Simulation summary

Calculations on the reaction Ru(C6H6)(chd)* → Ru(cyclo[CCHCHCHCHCH])(chd)* + H* on Ru(0001) precovered with 3.8 CO per nm² (1.59 nm² cell, chd: 1,3-cyclohexadiene) with r2SCAN+rVV10//rev-vdW-DF2 (remark: this method puts whole depositions too far uphill) yield an energy of reaction with all species adsorbed separately of -2.38 eV. Calculations on the H-transfer step from adsorbed SiH3Cl to the Mo(110) surface, SiH3Cl* → SiH2Cl* + H* with r2SCAN+rVV10//rev-vdW-DF2 (remark: not checked against measurements) yield an energy of reaction with all species adsorbed separately of -0.43 eV.